Simulation summary

[r2SCAN] antiperovskite Sc3InN in Pm-3m, Lu substituting for In, 25% Lu (remark: doubtful: the average over energy may be far from the value at the Fermi level itself, and can even change the other way): DOS within ~0.4 eV of EF = 0.621 states/eV per atom
[SG4] ScHCl in R-3m, W substituting for Sc, 1 in 8: DOS within ~0.4 eV of EF = 0.368 states/eV per atom